First-principles data

Q: What does a collision-limit estimate on ωB97M(2)//PBE0-D3(BJ) give for the gas-phase reaction RuBr4 → RuBr3 + Br (remark: not checked against measurements)?
A: The upper bound on log10(k∞/s⁻¹) at 200 °C is -6.5, the upper bound on log10(k∞/s⁻¹) at 300 °C is -2.1 and the upper bound on log10(k∞/s⁻¹) at 400 °C is 0.9.

Q: What does a collision-limit estimate on ωB97M-V//PBE0-D3(BJ) give for the gas-phase reaction W(NtBu)2F2 → W(NtBu)2F + F (remark: not checked against measurements)?
A: The upper bound on log10(k∞/s⁻¹) at 200 °C is -43.4, the upper bound on log10(k∞/s⁻¹) at 300 °C is -32.6 and the upper bound on log10(k∞/s⁻¹) at 400 °C is -25.0.

Task: estimate the a collision-limit estimate on ωB97M(2)//PBE0-D3(BJ) result for the gas-phase reaction SnMe2(OH)2 → SnMe(OH)2 + Me (remark: not checked against measurements).
Answer: upper bound on log10(k∞/s⁻¹) at 200 °C -13.7, upper bound on log10(k∞/s⁻¹) at 300 °C -8.1 and upper bound on log10(k∞/s⁻¹) at 400 °C -4.2

Task: estimate the a collision-limit estimate on ωB97M(2)//PBE0-D3(BJ) result for the gas-phase reaction InMe2(iPr) → InMe2 + iPr (remark: not checked against measurements).
Answer: upper bound on log10(k∞/s⁻¹) at 200 °C -6.5, upper bound on log10(k∞/s⁻¹) at 300 °C -2.0 and upper bound on log10(k∞/s⁻¹) at 400 °C 1.1

Q: What does a collision-limit estimate on ωB97M-V//PBE0-D3(BJ) give for the gas-phase reaction Mg(SMe)2 → Mg(SMe) + SMe (remark: not checked against measurements)?
A: The upper bound on log10(k∞/s⁻¹) at 200 °C is -16.5, the upper bound on log10(k∞/s⁻¹) at 300 °C is -10.4 and the upper bound on log10(k∞/s⁻¹) at 400 °C is -6.1.

Task: estimate the a collision-limit estimate on PBE0-D3(BJ) result for the gas-phase reaction W(NEtMe)6 → W(NEtMe)5 + NEtMe (remark: not checked against measurements).
Answer: upper bound on log10(k∞/s⁻¹) at 200 °C 2.0, upper bound on log10(k∞/s⁻¹) at 300 °C 5.5 and upper bound on log10(k∞/s⁻¹) at 400 °C 7.9

Q: What does a collision-limit estimate on CCSD(T)//PBE0-D3(BJ) give for the gas-phase reaction [Sn(NMe2)2]2 → 2 Sn(NMe2)2 (remark: not checked against measurements)?
A: The upper bound on log10(k∞/s⁻¹) at 200 °C is 4.7, the upper bound on log10(k∞/s⁻¹) at 300 °C is 7.3 and the upper bound on log10(k∞/s⁻¹) at 400 °C is 9.2.

Q: What does a collision-limit estimate on r²SCAN-D4//PBE0-D3(BJ) give for the gas-phase reaction BH2(NEtMe) → BH(NEtMe) + H (remark: not checked against measurements)?
A: The upper bound on log10(k∞/s⁻¹) at 200 °C is -29.7, the upper bound on log10(k∞/s⁻¹) at 300 °C is -21.6 and the upper bound on log10(k∞/s⁻¹) at 400 °C is -15.8.

Q: What does a collision-limit estimate on ωB97M-V//PBE0-D3(BJ) give for the gas-phase reaction TiCl3(O2CH) → TiCl3 + O2CH (remark: not checked against measurements)?
A: The upper bound on log10(k∞/s⁻¹) at 200 °C is -21.4, the upper bound on log10(k∞/s⁻¹) at 300 °C is -14.3 and the upper bound on log10(k∞/s⁻¹) at 400 °C is -9.4.

Task: estimate the a collision-limit estimate on PBE0-D3(BJ) result for the gas-phase reaction [GaH2Cl]2 → 2 GaH2Cl (remark: not checked against measurements).
Answer: upper bound on log10(k∞/s⁻¹) at 200 °C 5.8, upper bound on log10(k∞/s⁻¹) at 300 °C 7.9 and upper bound on log10(k∞/s⁻¹) at 400 °C 9.3

Q: What does a collision-limit estimate on PBE0-D3(BJ) give for the gas-phase reaction BH3(OMe2) → BH3 + Me2O (remark: not checked against measurements)?
A: The upper bound on log10(k∞/s⁻¹) at 200 °C is 8.2, the upper bound on log10(k∞/s⁻¹) at 300 °C is 9.8 and the upper bound on log10(k∞/s⁻¹) at 400 °C is 10.9.

Task: estimate the a collision-limit estimate on CCSD(T)//PBE0-D3(BJ) result for the gas-phase reaction Pt(CO)3(PMe3) → Pt(CO)2(PMe3) + CO (remark: not checked against measurements; at the collision or kT/h limit).
Answer: upper bound on log10(k∞/s⁻¹) at 300 °C 13.1 and upper bound on log10(k∞/s⁻¹) at 400 °C 13.1

Q: What does a collision-limit estimate on ωB97M-V//PBE0-D3(BJ) give for the gas-phase reaction Zr(MeCp)(OiPr)3 → Zr(MeCp)(OiPr)2 + OiPr (remark: not checked against measurements)?
A: The upper bound on log10(k∞/s⁻¹) at 200 °C is -30.2, the upper bound on log10(k∞/s⁻¹) at 300 °C is -21.4 and the upper bound on log10(k∞/s⁻¹) at 400 °C is -15.3.

Q: What does a collision-limit estimate on PBE0-D3(BJ) give for the gas-phase reaction GeHI3 → GeHI2 + I (remark: not checked against measurements)?
A: The upper bound on log10(k∞/s⁻¹) at 200 °C is -9.1, the upper bound on log10(k∞/s⁻¹) at 300 °C is -4.5 and the upper bound on log10(k∞/s⁻¹) at 400 °C is -1.2.

Task: estimate the a collision-limit estimate on ωB97M(2)//PBE0-D3(BJ) result for the gas-phase reaction Pd(mmp)2 → Pd(mmp) + mmp (mmp: 1-methoxy-2-methyl-2-propoxo) (remark: not checked against measurements).
Answer: upper bound on log10(k∞/s⁻¹) at 200 °C -15.8, upper bound on log10(k∞/s⁻¹) at 300 °C -9.1 and upper bound on log10(k∞/s⁻¹) at 400 °C -4.4

Task: estimate the a collision-limit estimate on r²SCAN-D4//PBE0-D3(BJ) result for the gas-phase reaction BiH2(vinyl) → BiH2 + vinyl (remark: not checked against measurements).
Answer: upper bound on log10(k∞/s⁻¹) at 200 °C -5.2, upper bound on log10(k∞/s⁻¹) at 300 °C -1.1 and upper bound on log10(k∞/s⁻¹) at 400 °C 1.7

Q: What does a collision-limit estimate on r²SCAN-D4//PBE0-D3(BJ) give for the gas-phase reaction FeCl2 → FeCl + Cl (remark: not checked against measurements; a ground state's spin is unsure)?
A: The upper bound on log10(k∞/s⁻¹) at 200 °C is -35.6, the upper bound on log10(k∞/s⁻¹) at 300 °C is -26.5 and the upper bound on log10(k∞/s⁻¹) at 400 °C is -20.1.

Task: estimate the a collision-limit estimate on CCSD(T)//PBE0-D3(BJ) result for the gas-phase reaction Hf(NMe2)4 → Hf(NMe2)3 + NMe2 (remark: not checked against measurements).
Answer: upper bound on log10(k∞/s⁻¹) at 200 °C -24.3, upper bound on log10(k∞/s⁻¹) at 300 °C -16.7 and upper bound on log10(k∞/s⁻¹) at 400 °C -11.3

Task: estimate the a collision-limit estimate on r²SCAN-D4//PBE0-D3(BJ) result for the gas-phase reaction Ba(triaz)2 → Ba(triaz) + triaz (triaz: 1,3-diisopropyltriazenido) (remark: not checked against measurements).
Answer: upper bound on log10(k∞/s⁻¹) at 200 °C -17.9, upper bound on log10(k∞/s⁻¹) at 300 °C -10.9 and upper bound on log10(k∞/s⁻¹) at 400 °C -6.1

Q: What does a collision-limit estimate on r²SCAN-D4//PBE0-D3(BJ) give for the gas-phase reaction [AlF3]2 → 2 AlF3 (remark: not checked against measurements)?
A: The upper bound on log10(k∞/s⁻¹) at 200 °C is -4.9, the upper bound on log10(k∞/s⁻¹) at 300 °C is -0.9 and the upper bound on log10(k∞/s⁻¹) at 400 °C is 1.9.

Q: What does a collision-limit estimate on CCSD(T)//PBE0-D3(BJ) give for the gas-phase reaction [AlMe2(OAc)]2 → 2 AlMe2(OAc) (remark: not checked against measurements)?
A: The upper bound on log10(k∞/s⁻¹) at 200 °C is 6.0, the upper bound on log10(k∞/s⁻¹) at 300 °C is 8.3 and the upper bound on log10(k∞/s⁻¹) at 400 °C is 9.9.

Task: estimate the a collision-limit estimate on ωB97M(2)//PBE0-D3(BJ) result for the gas-phase reaction SeH2 → SeH + H (remark: not checked against measurements).
Answer: upper bound on log10(k∞/s⁻¹) at 200 °C -20.3, upper bound on log10(k∞/s⁻¹) at 300 °C -14.0 and upper bound on log10(k∞/s⁻¹) at 400 °C -9.5

Q: What does a collision-limit estimate on PBE0-D3(BJ) give for the gas-phase reaction AlF3(C2H4) → AlF3 + C2H4 (remark: not checked against measurements)?
A: The upper bound on log10(k∞/s⁻¹) at 200 °C is 8.8, the upper bound on log10(k∞/s⁻¹) at 300 °C is 10.1 and the upper bound on log10(k∞/s⁻¹) at 400 °C is 11.0.

Task: estimate the a collision-limit estimate on r²SCAN-D4//PBE0-D3(BJ) result for the gas-phase reaction InMe2(NEt2) → InMe2 + NEt2 (remark: not checked against measurements).
Answer: upper bound on log10(k∞/s⁻¹) at 200 °C -5.8, upper bound on log10(k∞/s⁻¹) at 300 °C -1.3 and upper bound on log10(k∞/s⁻¹) at 400 °C 1.8